{"compound": "baddeleyite (zirconia)", "system": "complex formed by N replacing O and Y replacing Zr, charge +1, spin 1/2, on the O site with 3 Zr at a mean 2.09 Å, about C1 symmetry, nucleus: Zr with 7 O at 2.07 to 2.32 Å, 3.19 Å from the atom with the most spin", "method": "PBEsol on HSE06 geometries", "remark": "the isotropic part is numerically unsure by about 3 MHz; the isotropic part lacks core polarization", "⁹¹Zr Fermi contact term A_iso [MHz]": -15.8}